[r²SCAN] ordered Ga0.75Al0.25P0.75Sb0.25 (R3m) (remark: doubtful: the gap is so narrow that the bands may be inverted): electron effective mass = 0.14 m0
[r²SCAN] Sr3Sc2Li2O5Se2 (I4/mmm): electron effective mass = 0.47 m0
[vdW-DF2] ordered MgS0.6Se0.4 (Cm): electron effective mass = 0.23 m0
[r²SCAN] Ba3GeS3O2 (Cmm2): electron effective mass = 0.77 m0
[r2SCAN+D3(BJ)] Ga2AlPAs2 (I-4m2) (remark: doubtful): electron effective mass = 0.33 m0
[GGA-PBEsol] Rb2PdO2 (Cmc21): electron effective mass = 1.98 m0
[vdW-DF] Zn2ZrO4 (Imma): electron effective mass = 0.33 m0
[r²SCAN] Ca3S2Te (P-3m1): electron effective mass = 0.41 m0